First-principles data

When AgFeF5 (C2/c) is calculated with r²SCAN+U, the me* is 4.20 m₀. We ran r2SCAN on YMgB5O10 (P21/c) and found that its me* (DOS) is 1.7 m₀, its Nc at 300 K is 5.6e+19 cm^-3, its energy difference between the first and second conduction bands is 0.18 eV, its effective mass (holes) is 15 m₀, its valence band DOS mass is 16 m₀ and its VB effective density of states at 300 K is 1.6e+21 cm^-3.